Computed values

At the HSE06 level, C<sub>26</sub>H<sub>22</sub>Bi<sub>2</sub>Br<sub>6</sub>S<sub>4</sub>(010) (space group P-1) (terminated by Br (out of C<sub>2</sub>Br) over 2 Br, H, H, C, Bi, Bi, H, H and CHS, from the bulk band edges) shows an electron affinity of 3.30 eV.

At the HSE06 level, the (010) surface of Ba4Sb2SiSe11 (space group Cmc21) (ending in Si over 2 Se and Se, from the bulk band edges) shows an electron affinity of 3.83 eV.

At the HSE06 level, the (111) face of FeRh<sub>2</sub>S<sub>4</sub> (iron rhodium sulfide) (space group Fd-3m) (terminated by Rh over Fe, from the bulk band edges) shows an electron affinity of 2.93 eV.

According to r²SCAN+rVV10, the (11-26) surface of BiGeTe3 (space group P-31m) (ending in 1.5 Te (out of BiGeTe3) over Ge0.5Te1.5 (out of BiGeTe3), BiGe0.5Te1.5 (out of BiGeTe3), BiGeTe1.5 (out of BiGeTe3) and BiGeTe3, from the bulk band edges) has an electron affinity of 4.62 eV.